Simulation summary

formula  space group  case  theory  remark  mean electron mass [electron masses]  observed
InAlB2As4  I-42m  -  r²SCAN  doubtful  0.22  -
alpha-CF4  C2/c  at 0.5 GPa  r²SCAN+D3(BJ)  -  0.66  -
rhombohedral O6 Si3 Sn1  R-3  -  rev-vdW-DF2  -  2.08  -
tetragonal As1 Cd1 Na1 O4  I-4  lattice parameters set to NaZnAsO4 values  MVS  -  0.42  -
C6H12Se2  P-1  -  HSE06+D3  -  2.59  -
trigonal Hf4 S6 Se4 Sn1  P3m1  at 0.5 GPa  HSE06+D3  -  0.51  -
S  P21/c  at 2 GPa  vdW-DF  -  1.26  -
zinc-blende GaN  F-43m  +1.6% uniaxial strain along [110], other dimensions held  LDA  -  0.15  unstrained GaN (zincblende, F-43m): electron mass = 0.15 m_e